DFT results

Q: What does RPBE on PBEsol geometries give for Mo-site Cu impurity at the screw dislocation (b = 1/2⟨111⟩) in Mo (Im-3m) (dislocation with b = 1/2⟨111⟩ lying along ⟨111⟩, defect–image distance 8.1 Å along the line) (remark: the same calculation in r2SCAN missed its lab check in other metals)?
A: The binding energy to the dislocation (positive = attractive) is 0.74 eV.

Task: estimate the HSE06 on r2SCAN geometries result for C replacing As at a full screw dislocation in GaAs (F-43m) (Burgers vector 1/2⟨110⟩, line along ⟨110⟩, core structure: glide set, reconstructed with a double period, one defect per 16.0 Å of line) (remark: the same calculation in r2SCAN missed its lab check in Si).
Answer: binding energy to the dislocation in charge state -1 (positive = attractive) 0.26 eV

Q: What does dielectric-dependent r2SCAN hybrid on r2SCAN geometries give for vanadium replacing silicon at the Shockley partial of 30° character in Si (Fd-3m) (Burgers vector 1/6⟨112⟩, line along ⟨110⟩, glide plane (111), core structure: glide set, with its core atoms paired along the line, one defect per 15.4 Å of line) (remark: the same calculation in r2SCAN missed its lab check; for the charge and state that HSE06 prefers)?
A: The binding energy to the dislocation in charge state -1 (positive = attractive) is 0.50 eV.

Q: What does dielectric-dependent r2SCAN hybrid on r2SCAN geometries give for silicon on the gallium sublattice at a threading mixed dislocation with b = 1/3⟨11-23⟩ in GaN (P63mc) (1/3⟨11-23⟩(1-100) slip system, dislocation line along [0001], lowest-energy core configuration found, 1 defect per 10.4 Å of dislocation length) (remark: the same calculation in r2SCAN missed its lab check in Si; the core shifts or is rebuilt, so it depends on the defects' spacing; may not be converged with the cell's size)?
A: The binding energy to the dislocation in charge state +1 (positive = attractive) is 1.17 eV.

Task: estimate the RPBE on PBEsol geometries result for Sn_Ir at the 1/2⟨110⟩ edge dislocation in Ir (Fm-3m) (slip vector 1/2⟨110⟩ on (111), line sense along ⟨112⟩, one defect per 9.4 Å of dislocation length) (remark: the same calculation in r2SCAN missed its lab check in other metals).
Answer: binding energy to the dislocation (positive = attractive) 1.35 eV

Task: estimate the RPBE on PBEsol geometries result for Mo solute substituting for Rh at the 60° dislocation with Burgers vector 1/2⟨110⟩ in Rh (Fm-3m) (slip vector 1/2⟨110⟩ on (111), line sense along ⟨110⟩, one defect per 8.0 Å of dislocation length) (remark: the same calculation in r2SCAN missed its lab check in other metals).
Answer: binding energy to the dislocation (positive = attractive) 0.20 eV

Task: estimate the HSE06 on r2SCAN geometries result for Ge-site B impurity at the 90-degree Shockley partial dislocation in Ge (Fd-3m) (Burgers vector 1/6⟨112⟩, line along ⟨110⟩, glide plane (111), core structure: glide set, with the double-period reconstruction, one defect per 16.1 Å of line) (remark: the same calculation in r2SCAN missed its lab check in Si; an electronic state is unsure).
Answer: dislocation binding energy for a Fermi level 0.04 eV above the valence band maximum, positive if attractive 0.38 eV and dislocation binding energy for a Fermi level 0.61 eV above the valence band maximum, positive if attractive 0.38 eV

Q: What does RPBE on PBEsol geometries give for Si on W's site at the 1/2⟨111⟩ 71° mixed dislocation in W (Im-3m) (Burgers vector 1/2⟨111⟩, line along ⟨111⟩, glide plane (110), one defect per 8.2 Å of line) (remark: the same calculation in r2SCAN missed its lab check)?
A: The binding energy to the dislocation (positive = attractive) is 1.36 eV.

Q: What does r2SCAN give for B on C's site at the threading edge (a-type) dislocation in SiC (P63mc) (4H polytype, Burgers vector 1/3⟨11-20⟩, line along [0001], glide plane (1-100), lowest core structure found, one defect per 10.1 Å of line) (remark: this method missed its lab check in Si; may not be converged with the cell's size; a better reconstructed core would probably bind less)?
A: The defect–dislocation binding energy at midgap E_F, q = 0 at the core and q = -1 in the bulk, positive for attraction is 3.14 eV, the binding energy to the dislocation in charge state 0 (positive = attractive) is 4.10 eV and the binding energy to the dislocation in charge state -1 (positive = attractive) is 2.66 eV.

Task: estimate the PBEsol result for Ru solute substituting for Cu at the 60° dislocation with Burgers vector 1/2⟨110⟩ in Cu (Fm-3m) (slip vector 1/2⟨110⟩ on (111), line sense along ⟨110⟩, one defect per 7.6 Å of dislocation length) (remark: the same calculation in r2SCAN missed its lab check).
Answer: binding energy to the dislocation (positive = attractive) 0.08 eV